Al2InSe2S2 (Cm) was studied in PET-OMat-S (machine-learned potential) (remark: doubtful: the cell and its end members may not have kept one structure), where its ΔH_mix relative to In3Se2S2 (C2/m) and Al3Se2S2 (C2/m) equals 36.33 meV per atom.